Simulation summary

the gas-phase ligand exchange MnCp2 + Al(CH3)3 → Mn(CH3)Cp + Al(CH3)2Cp was studied in collision-limit rate theory on ωB97M-V//ωB97X-D3(BJ) (remark: not checked against measurements; no saddle was found, and the real rate may be far lower; a ground state's spin is unsure), where its base-10 logarithm of an upper bound on the probability of reaction per collision (100 °C, high-pressure limit) equals -8.2, its base-10 logarithm of an upper bound on the probability of reaction per collision (200 °C, high-pressure limit) equals -6.4, its base-10 logarithm of an upper bound on the probability of reaction per collision (300 °C, high-pressure limit) equals -5.2 and its base-10 logarithm of an upper bound on the probability of reaction per collision (400 °C, high-pressure limit) equals -4.4.